Calculations on a neutral copper-on-rhodium antisite in Cu₇Rh (Fm3̄m) (supercell size: 32 atoms) with hybrid DFT (HSE06) yield a density of states N(E) averaged over approximately EF ± 0.4 eV of 0.246 states/eV per atom.